Within r2SCAN+rVV10, the reaction H* + H* → H2(g) (recombinative desorption) at two bonded surface atoms (Ga-H and As-H) on otherwise uncovered (110) surface of Al0.5Ga0.5As (A = 1.36 nm² per surface cell) (remark: one random arrangement of the alloy) is found to have a Bader charge of the reacting As atom at the transition state of -0.55 e and a Bader charge of the reacting Ga atom at the transition state of 0.80 e.
Within one-shot HSE06 on r2SCAN+rVV10 orbitals and geometries, a free-standing (101) slab of polar orthorhombic (Pca21) Hf0.5Zr0.5O2 with 8 cation layers (polar c axis, alternating Hf and Zr planes, 1×2 supercell, 1 F⁻ adsorbed on the positive surface and 1 O replaced by F on the negative surface per 74 Å² cell) (remark: not checked against measurements; the k-mesh can miss a band edge) is found to have an electron affinity (from the bulk band edge, polarization's positive face) of 2.13 eV and an electron affinity (from the bulk band edge, polarization's negative face) of 2.68 eV.
Al on the Mo site at the (112)[1-10] symmetric tilt grain boundary in C11b MoSi2 (area per solute atom of 0.82 nm²) was studied in RPBE (remark: not checked against measurements), where its segregation energy from a substitutional site in bulk MoSi2 (negative if bound) (most stable site) equals -1.42 eV.
Within transition-state theory on PBEsol with r2SCAN+rVV10's prefactor, a single Cu adatom at an A step (with a square microfacet), with Mg in every second site of its edge, of Cu(111) (remark: the same calculation in r2SCAN+rVV10 missed its lab check on barriers; the adatom is metastable, as it's lower once it enters or rearranges the surface; the added element's arrangement is assumed) is found to have a rate per path of hopping on the terrace (25 °C) of 9.3e+10 s⁻¹.
W_Hf in monoclinic HfO2 (P21/c) (charge -2, spin 1, about C1 symmetry, nucleus: Hf with 7 O at 2.04 to 2.32 Å, 2.87 Å from the atom with the most spin) was studied in HSE (remark: hardly checked against measurements for such a metal; this charge is never the stable one; the isotropic part lacks core polarization), where its isotropic ¹⁷⁷Hf hyperfine coupling a equals -19.3 MHz and its axial ¹⁷⁷Hf hyperfine coupling b (A∥ = a + 2b) equals -1.12 MHz.
Within ωB97M-V//ωB97X-D3(BJ), cleavage of the NH2–H bond in gas-phase NH3 (remark: not checked against measurements) is found to have a bond dissociation energy at 0 K of 4.54 eV.
Within PBEsol on r2SCAN+rVV10 geometries, a substrate-free HfO2 film 6 cation layers thick, cut parallel to the (-111) plane of the monoclinic P21/c crystal (unpassivated, 44 Å² cell containing 2 Gd_Hf and 1 oxygen vacancy, dopants in the second cation layer from the surface) (remark: not checked against measurements) is found to have a solution energy (taking up bixbyite Gd2O3 and giving off monoclinic HfO2) of 0.423 eV per Gd and a change on doping in the vacuum-level step (face near the dopants minus far face) of -0.04 eV.
Within PBE0-D3(BJ)//ωB97X-D3(BJ), the gas-phase dissociative electron attachment e⁻ + SnMe3(OPh) → SnMe2(OPh)⁻ + CH3 (remark: not checked against measurements) is found to have a thermochemical threshold energy at 0 K of 0.55 eV.
Within RPBE ΔSCF on r2SCAN+rVV10 geometries, a surface Ru atom (bonded to 9 Ru, and to S of the adsorbate; level with the adsorbate-free surface's top heavy atom; one of 2 alike) beside reacted BuSH (split into C4H9S (on Ru) and H (on Ru)) on bare Ru(0001) (coverage 0.99 per nm²) (remark: its lab check passed, but had no case like this; other products may be lower) is found to have a core-level Ru 3d5/2 binding energy (from the Fermi level, calibrated to one measured line) of 279.72 eV and a core-level Ru 3d5/2 binding-energy shift (relative to the substrate's own line) of -0.27 eV.
The B_Mg–H_i center in MgO (Fm-3m) (charge +2, Cs symmetry, atom: the defect's H, with 1 O as neighbours) was studied in r²SCAN, where its single-atom (Einstein) wavenumber (stiffest axis, with all other atoms held) equals 3448 cm-1, its single-atom (Einstein) wavenumber (middle axis, with all other atoms held) equals 915 cm-1 and its single-atom (Einstein) wavenumber (softest axis, with all other atoms held) equals 683 cm-1.
CF3COOH adsorbate on a clean NiAl(110) substrate (undissociated, 1.08 molecules/nm²) was studied in r2SCAN+rVV10, where its net Bader charge on the adsorbate equals -1.35 e and its work function change on adsorption equals 0.12 eV.
(La, Al) co-substituted perovskite SrTiO3 (1 La on Sr sites and 1 Al on Ti sites per 4 formula units) (film orientation: (001), biaxial strain: +3%, space group: P1, configuration: lowest in energy found) was studied in GGA-PBEsol (remark: not checked against measurements; for one orientation of the dopants), where its computed band gap equals 2.4 eV.